gaseous InH3(SMe2), name: (dimethyl sulfide)trihydridoindium | binary-encounter-Bethe (BEB) theory on Hartree-Fock orbitals with an ωB97M-V threshold (remark: not checked against measurements) | σ_ion (total, electron impact, 10 eV): 0.134 Å² | σ_ion (total, electron impact, 12 eV): 1.14 Å² | σ_ion (total, electron impact, 15 eV): 2.83 Å² | σ_ion (total, electron impact, 20 eV): 6.03 Å² | σ_ion (total, electron impact, 30 eV): 10.4 Å² | σ_ion (total, electron impact, 50 eV): 14.0 Å²
gaseous MoHCl2, name: dichlorohydridomolybdenum | binary-encounter-Bethe (BEB) theory on Hartree-Fock orbitals with an ωB97M-V threshold (remark: not checked against measurements; Hartree-Fock's electronic state may differ from DFT's) | σ_ion (total, electron impact, 10 eV): 0.0640 Å² | σ_ion (total, electron impact, 12 eV): 0.238 Å² | σ_ion (total, electron impact, 15 eV): 1.42 Å² | σ_ion (total, electron impact, 20 eV): 4.28 Å² | σ_ion (total, electron impact, 30 eV): 7.81 Å² | σ_ion (total, electron impact, 50 eV): 10.5 Å²
gaseous SnCl2(NEt2), name: dichloro(diethylamido)tin | binary-encounter-Bethe (BEB) theory on Hartree-Fock orbitals with an ωB97M-V threshold (remark: not checked against measurements) | σ_ion (total, electron impact, 10 eV): 0.335 Å² | σ_ion (total, electron impact, 12 eV): 1.02 Å² | σ_ion (total, electron impact, 15 eV): 3.44 Å² | σ_ion (total, electron impact, 20 eV): 8.48 Å² | σ_ion (total, electron impact, 30 eV): 15.6 Å² | σ_ion (total, electron impact, 50 eV): 21.3 Å²
gaseous ZnF, name: zinc monofluoride | binary-encounter-Bethe (BEB) theory on Hartree-Fock orbitals with an ωB97M-V threshold (remark: not checked against measurements) | σ_ion (total, electron impact, 10 eV): 0.0519 Å² | σ_ion (total, electron impact, 12 eV): 0.256 Å² | σ_ion (total, electron impact, 15 eV): 0.533 Å² | σ_ion (total, electron impact, 20 eV): 1.23 Å² | σ_ion (total, electron impact, 30 eV): 2.30 Å² | σ_ion (total, electron impact, 50 eV): 3.36 Å²
gaseous SiCl2(NHMe2), name: dichloro(dimethylamine)silicon | binary-encounter-Bethe (BEB) theory on Hartree-Fock orbitals with an ωB97M-V threshold (remark: not checked against measurements) | σ_ion (total, electron impact, 10 eV): 0.479 Å² | σ_ion (total, electron impact, 12 eV): 1.10 Å² | σ_ion (total, electron impact, 15 eV): 3.01 Å² | σ_ion (total, electron impact, 20 eV): 6.80 Å² | σ_ion (total, electron impact, 30 eV): 12.2 Å² | σ_ion (total, electron impact, 50 eV): 16.6 Å²
gaseous Hdmpd, name: 2,4-dimethyl-1,3-pentadiene | binary-encounter-Bethe (BEB) theory on Hartree-Fock orbitals with an ωB97M-V threshold (remark: not checked against measurements) | σ_ion (total, electron impact, 10 eV): 0.367 Å² | σ_ion (total, electron impact, 12 eV): 0.997 Å² | σ_ion (total, electron impact, 15 eV): 2.28 Å² | σ_ion (total, electron impact, 20 eV): 5.95 Å² | σ_ion (total, electron impact, 30 eV): 11.6 Å² | σ_ion (total, electron impact, 50 eV): 16.3 Å²
gaseous PH2, name: phosphorus dihydride | binary-encounter-Bethe (BEB) theory on Hartree-Fock orbitals with an ωB97M-V threshold (remark: not checked against measurements) | σ_ion (total, electron impact, 10 eV): 0.0336 Å² | σ_ion (total, electron impact, 12 eV): 0.345 Å² | σ_ion (total, electron impact, 15 eV): 1.11 Å² | σ_ion (total, electron impact, 20 eV): 2.32 Å² | σ_ion (total, electron impact, 30 eV): 3.77 Å² | σ_ion (total, electron impact, 50 eV): 4.62 Å²
gaseous SiBr(NMe2)3, name: bromotris(dimethylamino)silane | binary-encounter-Bethe (BEB) theory on Hartree-Fock orbitals with an ωB97M-V threshold (remark: not checked against measurements) | σ_ion (total, electron impact, 10 eV): 0.631 Å² | σ_ion (total, electron impact, 12 eV): 1.87 Å² | σ_ion (total, electron impact, 15 eV): 4.45 Å² | σ_ion (total, electron impact, 20 eV): 10.7 Å² | σ_ion (total, electron impact, 30 eV): 20.2 Å² | σ_ion (total, electron impact, 50 eV): 28.1 Å²